Calculated properties

| Compound | Symmetry | System | Method | Work function [eV] |
|---|---|---|---|---|
| InSnS2 | P4/mmm, No. 123 | (102) slab | r²SCAN+rVV10 | 4.13 |
| OsIr3Al4 | R-3m, No. 166 | (10-11) slab | r2SCAN meta-GGA | 4.53 |
| Re2C | P63/mmc | (10-10) surface | r2SCAN meta-GGA | 5.06 |
| Li6Ag3Sn | P4/mmm, No. 123 | (110) slab | r2SCAN meta-GGA | 3.51 |
| TiTaReOs | R-3m | (10-10) surface | r2SCAN meta-GGA | 4.02 |
| FeCu | P4/mmm, No. 123 | (110) slab | r2SCAN meta-GGA | 4.40 |
| Si2Te3 | P-31m, No. 162 | (10-12) slab | r²SCAN+rVV10 | 4.44 |
| LuCuZnAs2 | Pnma, No. 62 | (102) slab | r2SCAN meta-GGA | 3.77 |
| D019 Ti3In | P63/mmc | (10-10) surface | r2SCAN meta-GGA | 4.22 |
| Sc2TiPt6Al3 | I4/mmm, No. 139 | (116) slab | r2SCAN meta-GGA | 4.25 |
| La4Rh6O19 | I23 | (100) surface | r2SCAN meta-GGA | 5.51 |
| BaThFe6Ir2Sb24 | R-3 | (10-11) surface, no spin | r2SCAN meta-GGA | 4.31 |
| BaIn2As2 | P6_3/mmc, No. 194 | (10-10) slab | r²SCAN+rVV10 | 3.22 |
| C15 HfCo2 | Fd-3m | (100) surface | r2SCAN meta-GGA | 3.82 |
| FeCoB | Fmmm, No. 69 | (101) slab | r2SCAN meta-GGA | 4.22 |
| LuHf3C4 | Cmmm | (131) surface | r2SCAN meta-GGA | 2.95 |
| Ba2Ru3O9 | I23, No. 197 | (100) slab | r2SCAN meta-GGA | 3.02 |
| Sr2LaO3 | Immm, No. 71 | (001) slab | r2SCAN meta-GGA | 2.95 |
| Ta2VRe2 | I4/mmm | (110) surface | r2SCAN meta-GGA | 4.69 |
| D03 Fe3Co | Fm-3m | (211) surface | r2SCAN meta-GGA | 4.21 |
| NbGe2 | Cmcm, No. 63 | (010) slab | r2SCAN meta-GGA | 4.58 |
| Cu2InO4 | R-3m, No. 166 | (10-11) slab | r2SCAN meta-GGA | 5.36 |
| Ti2Be2C3 | P-3m1, No. 164 | (01-17) slab | r2SCAN meta-GGA | 4.46 |
| HoScNi | Pnma, No. 62 | (201) slab, NSP calculation | r2SCAN meta-GGA | 2.91 |
| Ni5Si3 | C2/c | (111) surface, no spin | r2SCAN meta-GGA | 4.96 |
| BaIrP | P213 | (201) surface | r²SCAN+rVV10 | 3.14 |
| Ta2NbVIr4Ge4 | I-42m | (103) surface | r2SCAN meta-GGA | 4.52 |
| PdO2 | Pa-3 | (210) surface | r²SCAN+rVV10 | 6.65 |
| Ta3N | R-3c, No. 167 | (01-15) slab | r2SCAN meta-GGA | 3.77 |
| CaMnSb3 | Pbcm | (110) surface | r2SCAN meta-GGA | 4.15 |
| ZrNb2C3 | P6_3/mmc, No. 194 | (10-10) slab | r2SCAN meta-GGA | 3.79 |
| Na4Cl | R-3m, No. 166 | (01-15) slab | r2SCAN meta-GGA | 2.62 |